detachment of the C(CH2)CHCHCHCH ring from Ir(cyclo[C(CH2)CHCHCHCH])* on Ir(211), with both the ring and Ir remaining adsorbed; rev-vdW-DF2; Ir-C distance in the transition state (breaking bond) 2.22 Å; magnitude of the transition state's imaginary frequency (rigid slab) 25 cm-1; net Bader charge on the adsorbate in the transition state -0.18 e; zero-point correction to the forward barrier -0.08 eV